Simulation summary

* C18H21N (P-1): r2SCAN+rVV10 average Bader charge of C 0.05 e, average Bader charge of H 0.02 e, average Bader charge of N -1.31 e
* ilmenite-type CuVO3 (R-3): r2SCAN average Bader charge of Cu 1.05 e, average Bader charge of V 2.22 e, average Bader charge of O -1.09 e